Calculated properties

Li2GeSiO2N2 [Pmn21] by a calculation of effective masses (r²SCAN on HSE06's structure, without spin-orbit coupling) (remark: or more) -> mh* along the heaviest direction 50 mₑ
Zn4Ga2As3I5 [No. 25] by r²SCAN (remark: or more) -> mh* along the heaviest direction 50 mₑ
HfSn2S4 [No. 62] by r²SCAN+rVV10 -> mh* along the heaviest direction 4.12 mₑ, splitting between the top two valence bands at the VBM 0.03 eV, minimum energy spacing between the highest and second-highest valence bands near the band edge 0.00 eV, abs(Ev↑ − Ev↓) 0.00 eV
ZrSnSi2Se6 [No. 163] by r²SCAN+rVV10 -> mh* along the heaviest direction 1.90 mₑ, splitting between the top two valence bands at the VBM 0.30 eV, minimum energy spacing between the highest and second-highest valence bands near the band edge 0.00 eV, abs(Ev↑ − Ev↓) 0.00 eV